Compound, Space group, Theory, Cell volume per atom [Å³/atom]
AlGa2Li, "P4/mmm, No. 123", r2SCAN, 15.7
C4Cr3Tc2, "R3m, No. 160", r2SCAN, 9.3
STe5, "C2, No. 5", HSE06, 35.5
O6RhSbSn, "P4_2nm, No. 102", r2SCAN, 11.5
GeIrReSi2, "Pbcn, No. 60", r2SCAN, 14.7
CuErO2, "R-3m, No. 166", r2SCAN+U, 14.8
Cs3Ag, P21/m, r2SCAN, 79.9
Ac2BaO4, "I-42d, No. 122", r2SCAN, 17.6